Computed values

bare Ge(001)-2×1 surface, reaction SiH3Cl(g) → SiH2Cl* + H* (dissociative adsorption) at neighbouring atoms of two dimers in one row (bare Ge and bare Ge), 2.56 nm² cell by transition-state theory on rev-vdW-DF2//r2SCAN+rVV10 (remark: r2SCAN+rVV10 missed its lab check on barriers) => log10 of the rate of crossing the barrier in s⁻¹ (from the gas at 1 Torr, per free site, 300 °C) -0.3, log10 of the rate of crossing the barrier in s⁻¹ (from the gas at 1 Torr, per free site, 400 °C) 0.0, log10 of the rate of crossing the barrier in s⁻¹ (from the gas at 1 Torr, per free site, 500 °C) 0.2, log10 of the rate constant of crossing the barrier in s⁻¹ (from the adsorbed state, 300 °C) 7.5, log10 of the rate constant of crossing the barrier in s⁻¹ (from the adsorbed state, 400 °C) 8.1, log10 of the rate constant of crossing the barrier in s⁻¹ (from the adsorbed state, 500 °C) 8.6